Task: estimate the DFT-r2SCAN result for RbDyTe2(0001) surface (space group No. 166).
Answer: specific surface energy 0.41 J/m^2

Task: estimate the DFT-r2SCAN result for MgCoGa2(011) surface (space group No. 62) (ISPIN = 1).
Answer: specific surface energy 1.24 J/m^2

Q: What does DFT-PBEsol give for Ir6BeZnGa4(001) surface (space group No. 99)?
A: The specific surface energy is 1.98 J/m^2.

Q: What does r²SCAN+rVV10 give for the (010) surface of Ca3TeSeS (space group Imm2)?
A: The specific surface energy is 0.49 J/m^2.

Q: What does DFT-r2SCAN give for Ta10Ge6Si(11-22) surface (space group No. 162)?
A: The specific surface energy is 1.95 J/m^2.

Q: What does DFT-r2SCAN give for Th4ZrAgIn2(110) surface (space group No. 140)?
A: The specific surface energy is 1.10 J/m^2.

Task: estimate the DFT-r2SCAN result for Y6Mg5Si4(114) surface (space group No. 71).
Answer: specific surface energy 0.94 J/m^2

Task: estimate the DFT-r2SCAN result for MgAuAl(331) surface (space group No. 216).
Answer: specific surface energy 1.03 J/m^2

Task: estimate the DFT-r2SCAN result for Lu2Si3O3N4(102) surface (space group No. 113).
Answer: specific surface energy 1.90 J/m^2

Task: estimate the DFT-r2SCAN result for Li10BaLa4Al4SiO20(20-1) surface (space group No. 8) (remark: may be polar).
Answer: specific surface energy 1.38 J/m^2

Task: estimate the DFT-r2SCAN result for a (100)-oriented surface of Ca2ZnAlO3(PO4) (space group No. 4).
Answer: specific surface energy 0.88 J/m^2

Q: What does DFT-r2SCAN give for half-Heusler NbRuSb(331) surface (remark: may be polar)?
A: The specific surface energy is 2.12 J/m^2.

Q: What does DFT-PBEsol give for ScHf3C4(100) surface (space group No. 221)?
A: The specific surface energy is 1.93 J/m^2.

Q: What does DFT-r2SCAN give for Ti3Mo2Ru2(01-12) surface (space group No. 166)?
A: The specific surface energy is 3.04 J/m^2.

Q: What does DFT-r2SCAN give for Zr8ZnAl5(113) surface (space group No. 65)?
A: The specific surface energy is 1.98 J/m^2.

Task: estimate the r²SCAN+rVV10 result for KAl5Sb4Te2(001) surface (space group No. 119) (remark: may be polar).
Answer: specific surface energy 0.74 J/m^2